harmonic transition-state theory on rev-vdW-DF2 run on CH3OH* → CH3O* + H* on Ru(0001) at an hfac precoverage of 1.3 nm⁻², 1.59 nm² cell, hfac: hexafluoroacetylacetonate (remark: this method missed its lab check on clean surfaces' barriers; the barrier may be too high, as the path starts above the reactants' lowest state; any barrier to entering the layer is left out) finished: log10 of the reaction probability per collision from the gas (300 °C, if the layer doesn't block it) = -1.6
harmonic transition-state theory on r²SCAN+rVV10//rev-vdW-DF2 run on reaction MoCp2Cl2* → MoCpCl2* + (Cp)* on Mo(110) precovered with 3.4 C2H5 per nm², supercell area of 1.75 nm² (remark: the same calculation in rev-vdW-DF2 missed its lab check on clean surfaces' barriers; any barrier to entering the layer is left out; only an estimate, as no saddle converged; may be too fast, as any rise to the separated fragments isn't counted) finished: log10 of the reaction probability per collision from the gas (300 °C, if the layer doesn't block it) = 0.0